At the LAK on r2SCAN geometries level, an O atom (bonded to 2 In and 1 Ga; 3.64 Å from the defect) at an O vacancy (charge +2; the missing O was bonded to 1 In and 1 Ga; nearest metals In at 2.4 Å, Ga at 2.5 Å, In at 3.0 Å, Ga at 3.3 Å and Zn at 3.3 Å) in amorphous InGaZnO4 of low density (4.75 g/cm³) (remark: such values missed their lab check; a learned potential made the glass; includes a lasting rearrangement of the glass) shows a quadrupole coupling C_Q of ¹⁷O of 5.06 MHz.